Within rev-vdW-DF2, ordered SnS0.5Se0.5 (Pmn21, orthorhombic) (uniaxial strain ∥ [001]: -0.5%) is found to have a computed bandgap of 0.7 eV.
CoNi4Si10 (I4/mmm, tetragonal) (biaxially strained by +0.5% in the (001) plane) was studied in MACE-MPA-0 (machine-learned potential), where its volume equals 13 Å3/atom.